Relaxed structures from a DFT study of CH3C(CH2)NC(CH2)NC(CH3)CH3 adsorbed on Al/Cu-terminated η2-CuAl(001) (axes b < c < a)

They can include metastable forms and reference structures, such as a clean host or a free molecule. Learned potentials proposed many of the starting structures, and made any amorphous part.

A slab (Al72C8Cu66H13N2), relaxed in rev-vdW-DF2 with the first 96 atoms held:
161
Lattice="12.7364 0 0 -3.9308 11.6078 0 0 0 30" pbc="T T F"
Al 2.988 1.012 6
Al 9.356 1.012 6
Cu 0.957 2.48 6.026
Cu 7.325 2.48 6.026
Al 1.677 4.881 6
Al 8.045 4.881 6
Cu -0.354 6.35 6.026
Cu 6.015 6.35 6.026
Al 0.367 8.75 6
Al 6.735 8.75 6
Cu -1.664 10.219 6.026
Cu 4.704 10.219 6.026
Al 0.236 0.08 6.053
Al 6.604 0.08 6.053
Al -1.074 3.949 6.053
Al 5.294 3.949 6.053
Al -2.385 7.819 6.053
Al 3.984 7.819 6.053
Cu 3.058 3.192 7.314
Cu 9.426 3.192 7.314
Cu 1.748 7.061 7.314
Cu 8.116 7.061 7.314
Cu 0.438 10.931 7.314
Cu 6.806 10.931 7.314
Cu 5.284 1.789 7.399
Cu 11.652 1.789 7.399
Cu 3.973 5.659 7.399
Cu 10.341 5.659 7.399
Cu 2.663 9.528 7.399
Cu 9.031 9.528 7.399
Al 0.909 2.464 8.638
Al 7.277 2.464 8.638
Al -0.401 6.334 8.638
Al 5.967 6.334 8.638
Al -1.711 10.203 8.638
Al 4.657 10.203 8.638
Al 3.487 1.181 8.86
Al 9.855 1.181 8.86
Al 2.177 5.05 8.86
Al 8.545 5.05 8.86
Al 0.866 8.919 8.86
Al 7.235 8.919 8.86
Al 4.754 3.767 9.083
Al 11.123 3.767 9.083
Al 3.444 7.636 9.083
Al 9.812 7.636 9.083
Al 2.134 11.505 9.083
Al 8.502 11.505 9.083
Cu 1.69 0.572 10.321
Cu 8.059 0.572 10.321
Cu 0.38 4.442 10.321
Cu 6.748 4.442 10.321
Cu -0.93 8.311 10.321
Cu 5.438 8.311 10.321
Cu 2.605 3.039 10.406
Cu 8.974 3.039 10.406
Cu 1.295 6.908 10.406
Cu 7.663 6.908 10.406
Cu -0.015 10.777 10.406
Cu 6.353 10.777 10.406
Al 3.986 1.35 11.72
Al 10.354 1.35 11.72
Al 0.37 2.282 11.668
Al 6.738 2.282 11.668
Cu 4.707 3.75 11.694
Cu 11.075 3.75 11.694
Al 2.676 5.219 11.72
Al 9.044 5.219 11.72
Al -0.941 6.151 11.668
Al 5.427 6.151 11.668
Cu 3.397 7.62 11.694
Cu 9.765 7.62 11.694
Al 1.366 9.088 11.72
Al 7.734 9.088 11.72
Al -2.251 10.02 11.668
Al 4.117 10.02 11.668
Cu 2.086 11.489 11.694
Cu 8.455 11.489 11.694
Cu 1.75 0.593 12.982
Cu 8.119 0.593 12.982
Cu 0.44 4.462 12.982
Cu 6.808 4.462 12.982
Cu -0.87 8.331 12.982
Cu 5.498 8.331 12.982
Cu 2.666 3.059 13.067
Cu 9.034 3.059 13.067
Cu 1.355 6.928 13.067
Cu 7.723 6.928 13.067
Cu 0.045 10.798 13.067
Cu 6.413 10.798 13.067
Al 4.659 3.734 14.305
Al 11.028 3.734 14.305
Al 3.349 7.604 14.305
Al 9.717 7.604 14.305
Al 2.039 11.473 14.305
Al 8.407 11.473 14.305
Al 0.834 2.439 14.534
Al -0.455 6.304 14.538
Al 5.873 6.318 14.49
Al -1.794 10.177 14.519
Al 7.269 2.444 14.607
Al 4.651 10.211 14.597
Al 8.496 5.06 14.737
Al 0.802 8.904 14.742
Al 9.817 1.18 14.755
Al 2.126 5.022 14.768
Al 7.206 8.868 14.752
Al 3.399 1.149 14.87
Cu 5.413 1.844 16.025
Cu 2.816 9.58 15.991
Cu 7.608 0.432 16.127
Cu 11.801 1.848 16.086
Cu 6.324 4.273 16.066
Cu 4.152 5.693 16.06
Cu 10.503 5.698 16.072
Cu 4.975 8.2 16.135
Cu 9.185 9.6 16.084
Cu 1.235 0.426 16.227
Cu -0.063 4.274 16.169
Cu -1.391 8.141 16.15
Al 2.705 7.377 17.097
Al 9.037 7.366 17.134
Al 7.643 11.259 17.147
Al 1.519 2.653 17.227
Al 10.327 3.497 17.174
Cu 8.373 4.93 17.23
Al 6.402 6.495 17.181
Cu 0.74 8.855 17.248
Al -1.166 10.373 17.205
Cu 9.606 1.193 17.276
Cu 2.079 5.005 17.281
Al 0.052 6.468 17.298
Cu 7.064 8.883 17.259
Al 1.58 11.219 17.366
Cu 3.46 1.143 17.482
Al 4.303 3.684 17.575
Al 4.978 10.345 17.562
Al 7.346 2.517 17.689
N 6.228 0.097 19.134
H 3.362 9.293 19.14
N 6.041 2.438 19.32
H 7.164 4.742 19.308
C 4.047 10.103 19.429
C 5.452 1.251 19.47
C 5.234 3.675 19.467
C 4.067 0.928 19.584
H 5.776 5.787 19.713
C 3.36 11.305 19.817
C 6.214 4.783 19.863
H -0.051 11.501 19.88
H 3.378 1.63 20.036
H 4.797 9.768 20.154
H 3.164 3.355 20.3
H 8.653 1.191 20.468
C 4.162 3.718 20.581
C 7.876 0.537 20.911
H 6.467 4.695 20.938
H 4.022 4.773 20.86
H 7.135 1.193 21.381
H 4.496 3.179 21.486
H 4.431 11.512 21.663

A slab (Al72C8Cu66H13N2), relaxed in rev-vdW-DF2 with the first 96 atoms held:
161
Lattice="12.7364 0 0 -3.9308 11.6078 0 0 0 30" pbc="T T F"
Al 2.988 1.012 6
Al 9.356 1.012 6
Cu 0.957 2.48 6.026
Cu 7.325 2.48 6.026
Al 1.677 4.881 6
Al 8.045 4.881 6
Cu -0.354 6.35 6.026
Cu 6.015 6.35 6.026
Al 0.367 8.75 6
Al 6.735 8.75 6
Cu -1.664 10.219 6.026
Cu 4.704 10.219 6.026
Al 0.236 0.08 6.053
Al 6.604 0.08 6.053
Al -1.074 3.949 6.053
Al 5.294 3.949 6.053
Al -2.385 7.819 6.053
Al 3.984 7.819 6.053
Cu 3.058 3.192 7.314
Cu 9.426 3.192 7.314
Cu 1.748 7.061 7.314
Cu 8.116 7.061 7.314
Cu 0.438 10.931 7.314
Cu 6.806 10.931 7.314
Cu 5.284 1.789 7.399
Cu 11.652 1.789 7.399
Cu 3.973 5.659 7.399
Cu 10.341 5.659 7.399
Cu 2.663 9.528 7.399
Cu 9.031 9.528 7.399
Al 0.909 2.464 8.638
Al 7.277 2.464 8.638
Al -0.401 6.334 8.638
Al 5.967 6.334 8.638
Al -1.711 10.203 8.638
Al 4.657 10.203 8.638
Al 3.487 1.181 8.86
Al 9.855 1.181 8.86
Al 2.177 5.05 8.86
Al 8.545 5.05 8.86
Al 0.866 8.919 8.86
Al 7.235 8.919 8.86
Al 4.754 3.767 9.083
Al 11.123 3.767 9.083
Al 3.444 7.636 9.083
Al 9.812 7.636 9.083
Al 2.134 11.505 9.083
Al 8.502 11.505 9.083
Cu 1.69 0.572 10.321
Cu 8.059 0.572 10.321
Cu 0.38 4.442 10.321
Cu 6.748 4.442 10.321
Cu -0.93 8.311 10.321
Cu 5.438 8.311 10.321
Cu 2.605 3.039 10.406
Cu 8.974 3.039 10.406
Cu 1.295 6.908 10.406
Cu 7.663 6.908 10.406
Cu -0.015 10.777 10.406
Cu 6.353 10.777 10.406
Al 3.986 1.35 11.72
Al 10.354 1.35 11.72
Al 0.37 2.282 11.668
Al 6.738 2.282 11.668
Cu 4.707 3.75 11.694
Cu 11.075 3.75 11.694
Al 2.676 5.219 11.72
Al 9.044 5.219 11.72
Al -0.941 6.151 11.668
Al 5.427 6.151 11.668
Cu 3.397 7.62 11.694
Cu 9.765 7.62 11.694
Al 1.366 9.088 11.72
Al 7.734 9.088 11.72
Al -2.251 10.02 11.668
Al 4.117 10.02 11.668
Cu 2.086 11.489 11.694
Cu 8.455 11.489 11.694
Cu 1.75 0.593 12.982
Cu 8.119 0.593 12.982
Cu 0.44 4.462 12.982
Cu 6.808 4.462 12.982
Cu -0.87 8.331 12.982
Cu 5.498 8.331 12.982
Cu 2.666 3.059 13.067
Cu 9.034 3.059 13.067
Cu 1.355 6.928 13.067
Cu 7.723 6.928 13.067
Cu 0.045 10.798 13.067
Cu 6.413 10.798 13.067
Al 4.659 3.734 14.305
Al 11.028 3.734 14.305
Al 3.349 7.604 14.305
Al 9.717 7.604 14.305
Al 2.039 11.473 14.305
Al 8.407 11.473 14.305
Al 0.85 2.444 14.547
Al 7.219 2.434 14.546
Al -0.469 6.313 14.541
Al -1.771 10.175 14.549
Al 5.946 6.334 14.603
Al 4.628 10.193 14.599
Al 9.804 1.186 14.73
Al 3.419 1.155 14.777
Al 2.112 5.033 14.758
Al 8.502 5.005 14.76
Al 0.811 8.896 14.774
Al 7.191 8.908 14.751
Cu 4.097 5.748 16.033
Cu 5.435 1.832 16.062
Cu 11.803 1.837 16.077
Cu 10.485 5.718 16.079
Cu 2.83 9.527 16.082
Cu 9.181 9.571 16.075
Cu 1.21 0.405 16.176
Cu 7.58 0.369 16.204
Cu -0.087 4.289 16.169
Cu 6.264 4.309 16.152
Cu -1.405 8.136 16.186
Cu 4.985 8.163 16.153
Al 3.958 3.497 17.067
Al 10.334 3.509 17.123
Al 8.968 7.362 17.144
Al 1.359 11.222 17.102
Al 7.671 11.209 17.112
Cu 9.672 1.113 17.207
Cu 3.319 1.114 17.294
Al 1.321 2.609 17.321
Al 7.67 2.608 17.295
Cu 2.038 5.007 17.279
Cu 8.353 4.997 17.271
Al 0.101 6.493 17.278
Cu 0.732 8.847 17.289
Cu 7.038 8.868 17.267
Al -1.291 10.328 17.315
Al 2.862 7.407 17.505
Al 6.272 6.455 17.551
Al 4.957 10.29 17.596
H 4.501 5.412 18.985
N 3.656 7.905 19.283
C 5.247 6.101 19.401
H 9.932 0.48 19.472
N 4.172 10.234 19.544
C 3.215 9.183 19.702
C 4.721 7.334 19.873
C 1.912 9.406 19.983
H 5.955 5.614 20.078
H 1.216 8.573 20.067
H 1.531 10.41 20.168
C 9.341 0.553 20.396
H 8.873 1.553 20.419
H 6.17 8.766 20.546
C 4.377 11.096 20.514
C 5.467 8.029 20.976
H 10.02 0.498 21.264
H 6.052 7.303 21.552
H 4.788 8.561 21.656
H 6.746 0.214 21.783
C 3.642 11.091 21.82
H 3.197 10.119 22.063
H 4.316 11.418 22.625

A slab (Al72C8Cu66H13N2), relaxed in rev-vdW-DF2 with the first 96 atoms held:
161
Lattice="12.7364 0 0 -3.9308 11.6078 0 0 0 30" pbc="T T F"
Al 2.988 1.012 6
Al 9.356 1.012 6
Cu 0.957 2.48 6.026
Cu 7.325 2.48 6.026
Al 1.677 4.881 6
Al 8.045 4.881 6
Cu -0.354 6.35 6.026
Cu 6.015 6.35 6.026
Al 0.367 8.75 6
Al 6.735 8.75 6
Cu -1.664 10.219 6.026
Cu 4.704 10.219 6.026
Al 0.236 0.08 6.053
Al 6.604 0.08 6.053
Al -1.074 3.949 6.053
Al 5.294 3.949 6.053
Al -2.385 7.819 6.053
Al 3.984 7.819 6.053
Cu 3.058 3.192 7.314
Cu 9.426 3.192 7.314
Cu 1.748 7.061 7.314
Cu 8.116 7.061 7.314
Cu 0.438 10.931 7.314
Cu 6.806 10.931 7.314
Cu 5.284 1.789 7.399
Cu 11.652 1.789 7.399
Cu 3.973 5.659 7.399
Cu 10.341 5.659 7.399
Cu 2.663 9.528 7.399
Cu 9.031 9.528 7.399
Al 0.909 2.464 8.638
Al 7.277 2.464 8.638
Al -0.401 6.334 8.638
Al 5.967 6.334 8.638
Al -1.711 10.203 8.638
Al 4.657 10.203 8.638
Al 3.487 1.181 8.86
Al 9.855 1.181 8.86
Al 2.177 5.05 8.86
Al 8.545 5.05 8.86
Al 0.866 8.919 8.86
Al 7.235 8.919 8.86
Al 4.754 3.767 9.083
Al 11.123 3.767 9.083
Al 3.444 7.636 9.083
Al 9.812 7.636 9.083
Al 2.134 11.505 9.083
Al 8.502 11.505 9.083
Cu 1.69 0.572 10.321
Cu 8.059 0.572 10.321
Cu 0.38 4.442 10.321
Cu 6.748 4.442 10.321
Cu -0.93 8.311 10.321
Cu 5.438 8.311 10.321
Cu 2.605 3.039 10.406
Cu 8.974 3.039 10.406
Cu 1.295 6.908 10.406
Cu 7.663 6.908 10.406
Cu -0.015 10.777 10.406
Cu 6.353 10.777 10.406
Al 3.986 1.35 11.72
Al 10.354 1.35 11.72
Al 0.37 2.282 11.668
Al 6.738 2.282 11.668
Cu 4.707 3.75 11.694
Cu 11.075 3.75 11.694
Al 2.676 5.219 11.72
Al 9.044 5.219 11.72
Al -0.941 6.151 11.668
Al 5.427 6.151 11.668
Cu 3.397 7.62 11.694
Cu 9.765 7.62 11.694
Al 1.366 9.088 11.72
Al 7.734 9.088 11.72
Al -2.251 10.02 11.668
Al 4.117 10.02 11.668
Cu 2.086 11.489 11.694
Cu 8.455 11.489 11.694
Cu 1.75 0.593 12.982
Cu 8.119 0.593 12.982
Cu 0.44 4.462 12.982
Cu 6.808 4.462 12.982
Cu -0.87 8.331 12.982
Cu 5.498 8.331 12.982
Cu 2.666 3.059 13.067
Cu 9.034 3.059 13.067
Cu 1.355 6.928 13.067
Cu 7.723 6.928 13.067
Cu 0.045 10.798 13.067
Cu 6.413 10.798 13.067
Al 4.659 3.734 14.305
Al 11.028 3.734 14.305
Al 3.349 7.604 14.305
Al 9.717 7.604 14.305
Al 2.039 11.473 14.305
Al 8.407 11.473 14.305
Al 0.858 2.445 14.541
Al -0.459 6.321 14.543
Al -1.789 10.165 14.509
Al 7.209 2.442 14.551
Al 5.967 6.335 14.622
Al 4.615 10.188 14.594
Al 9.797 1.196 14.74
Al 7.211 8.912 14.717
Al 3.443 1.151 14.752
Al 2.118 5.037 14.752
Al 8.505 5.002 14.756
Al 0.813 8.907 14.777
Cu 4.101 5.752 16.03
Cu 5.452 1.788 16.094
Cu 11.812 1.848 16.057
Cu 10.49 5.712 16.066
Cu 4.994 8.157 16.129
Cu 2.81 9.579 16.072
Cu 9.204 9.567 16.065
Cu 1.212 0.405 16.159
Cu 7.59 0.392 16.164
Cu -0.074 4.296 16.153
Cu 6.272 4.307 16.151
Cu -1.387 8.132 16.18
Al 3.985 3.497 17.062
Al 10.347 3.518 17.136
Al 7.684 11.213 17.114
Cu 3.33 1.135 17.239
Cu 9.698 1.145 17.22
Al 9.002 7.353 17.159
Cu 7.077 8.828 17.194
Al -1.157 10.364 17.175
Al 1.33 2.614 17.306
Al 7.67 2.597 17.314
Cu 2.053 5.021 17.271
Cu 8.352 5 17.268
Al 0.114 6.495 17.283
Cu 0.788 8.833 17.287
Al 2.904 7.454 17.537
Al 5.001 10.326 17.509
Al 6.239 6.44 17.626
Al 1.52 11.295 17.58
H 4.468 5.348 18.975
N 3.669 7.893 19.303
C 5.204 6.03 19.427
C 4.618 10.127 19.505
C 3.416 9.291 19.612
N 2.171 9.643 19.625
C 1.667 10.996 19.648
H 7.239 0.896 19.837
H 5.536 9.635 19.847
H -0.321 10.099 19.848
C 4.606 7.228 19.965
H 4.547 11.116 19.96
H 3.636 0.26 20.116
H 5.845 5.5 20.142
C 0.265 10.932 20.268
C 6.363 0.505 20.375
H 5.678 1.356 20.515
H 6.199 7.957 21.221
C 5.128 7.705 21.293
H 6.691 0.179 21.38
H 0.348 10.752 21.358
H 4.582 8.569 21.685
H 5.051 6.872 22.008

A slab (Al72C8Cu66H13N2), relaxed in rev-vdW-DF2 with the first 96 atoms held:
161
Lattice="12.7364 0 0 -3.9308 11.6078 0 0 0 30" pbc="T T F"
Al 2.988 1.012 6
Al 9.356 1.012 6
Cu 0.957 2.48 6.026
Cu 7.325 2.48 6.026
Al 1.677 4.881 6
Al 8.045 4.881 6
Cu -0.354 6.35 6.026
Cu 6.015 6.35 6.026
Al 0.367 8.75 6
Al 6.735 8.75 6
Cu -1.664 10.219 6.026
Cu 4.704 10.219 6.026
Al 0.236 0.08 6.053
Al 6.604 0.08 6.053
Al -1.074 3.949 6.053
Al 5.294 3.949 6.053
Al -2.385 7.819 6.053
Al 3.984 7.819 6.053
Cu 3.058 3.192 7.314
Cu 9.426 3.192 7.314
Cu 1.748 7.061 7.314
Cu 8.116 7.061 7.314
Cu 0.438 10.931 7.314
Cu 6.806 10.931 7.314
Cu 5.284 1.789 7.399
Cu 11.652 1.789 7.399
Cu 3.973 5.659 7.399
Cu 10.341 5.659 7.399
Cu 2.663 9.528 7.399
Cu 9.031 9.528 7.399
Al 0.909 2.464 8.638
Al 7.277 2.464 8.638
Al -0.401 6.334 8.638
Al 5.967 6.334 8.638
Al -1.711 10.203 8.638
Al 4.657 10.203 8.638
Al 3.487 1.181 8.86
Al 9.855 1.181 8.86
Al 2.177 5.05 8.86
Al 8.545 5.05 8.86
Al 0.866 8.919 8.86
Al 7.235 8.919 8.86
Al 4.754 3.767 9.083
Al 11.123 3.767 9.083
Al 3.444 7.636 9.083
Al 9.812 7.636 9.083
Al 2.134 11.505 9.083
Al 8.502 11.505 9.083
Cu 1.69 0.572 10.321
Cu 8.059 0.572 10.321
Cu 0.38 4.442 10.321
Cu 6.748 4.442 10.321
Cu -0.93 8.311 10.321
Cu 5.438 8.311 10.321
Cu 2.605 3.039 10.406
Cu 8.974 3.039 10.406
Cu 1.295 6.908 10.406
Cu 7.663 6.908 10.406
Cu -0.015 10.777 10.406
Cu 6.353 10.777 10.406
Al 3.986 1.35 11.72
Al 10.354 1.35 11.72
Al 0.37 2.282 11.668
Al 6.738 2.282 11.668
Cu 4.707 3.75 11.694
Cu 11.075 3.75 11.694
Al 2.676 5.219 11.72
Al 9.044 5.219 11.72
Al -0.941 6.151 11.668
Al 5.427 6.151 11.668
Cu 3.397 7.62 11.694
Cu 9.765 7.62 11.694
Al 1.366 9.088 11.72
Al 7.734 9.088 11.72
Al -2.251 10.02 11.668
Al 4.117 10.02 11.668
Cu 2.086 11.489 11.694
Cu 8.455 11.489 11.694
Cu 1.75 0.593 12.982
Cu 8.119 0.593 12.982
Cu 0.44 4.462 12.982
Cu 6.808 4.462 12.982
Cu -0.87 8.331 12.982
Cu 5.498 8.331 12.982
Cu 2.666 3.059 13.067
Cu 9.034 3.059 13.067
Cu 1.355 6.928 13.067
Cu 7.723 6.928 13.067
Cu 0.045 10.798 13.067
Cu 6.413 10.798 13.067
Al 4.659 3.734 14.305
Al 11.028 3.734 14.305
Al 3.349 7.604 14.305
Al 9.717 7.604 14.305
Al 2.039 11.473 14.305
Al 8.407 11.473 14.305
Al 7.218 2.438 14.543
Al 5.919 6.319 14.546
Al -1.794 10.159 14.532
Al 0.881 2.456 14.579
Al -0.419 6.346 14.595
Al 4.599 10.185 14.552
Al 9.807 1.165 14.742
Al 2.164 5.045 14.684
Al 8.502 5.023 14.748
Al 3.444 1.137 14.764
Al 0.781 8.927 14.793
Al 7.186 8.905 14.782
Cu 1.239 0.46 16.1
Cu 5.431 1.829 16.075
Cu 11.803 1.836 16.065
Cu -0.063 4.279 16.072
Cu 4.152 5.698 16.062
Cu 10.512 5.701 16.073
Cu 2.811 9.56 16.084
Cu 9.177 9.642 16.123
Cu 7.589 0.401 16.169
Cu 6.275 4.275 16.156
Cu -1.397 8.092 16.235
Cu 4.976 8.172 16.175
Cu 2.042 4.925 17.133
Al 2.614 7.309 17.066
Al 9.055 7.395 17.141
Al 1.354 11.218 17.148
Cu 9.722 1.151 17.229
Al 3.97 3.474 17.166
Cu 8.368 5.018 17.23
Cu 3.296 1.128 17.293
Al 7.742 2.619 17.276
Al 10.445 3.563 17.307
Al 6.39 6.501 17.312
Cu 0.689 8.779 17.317
Cu 7.102 8.913 17.303
Al -1.271 10.335 17.251
Al 5.177 10.399 17.289
Al 1.172 2.602 17.557
Al -0.04 6.282 17.592
Al 7.924 11.373 17.565
H 1.111 0.219 19.027
N 0.123 2.671 19.303
C 0.088 0.249 19.433
C 10.746 3.951 19.421
C -0.582 3.876 19.455
N 0.094 5.126 19.454
H 10.164 3.091 19.745
H 10.301 4.914 19.679
C -0.319 1.535 19.904
H 1.116 7.478 19.884
H 2.674 6.631 20.025
H 8.702 11.042 20.14
C 0.977 5.382 20.397
C 1.652 6.706 20.453
H 10.451 1.272 20.766
H 2.091 3.636 20.97
C 11.473 1.557 21.075
C 1.39 4.365 21.415
H 1.767 7.028 21.499
H 11.413 2.536 21.564
H 11.802 0.804 21.805
H 0.53 3.789 21.785
H 1.894 4.849 22.261
